Compound, Case, Method, Bond distance of the new Cl-Al bond in the product state [Å], Bond distance of the new H-N bond in the product state [Å]
clean AlN(000-1) with a 2×2 Al-adatom reconstruction, "reaction HCl(g) → Cl* + H* (dissociative adsorption; Cl goes to the Al adatom and H to the N rest atom) at an adatom and the nearest rest atom (bare Al and bare N), 1.00 nm² surface cell", r²SCAN+rVV10, 2.11, 1.02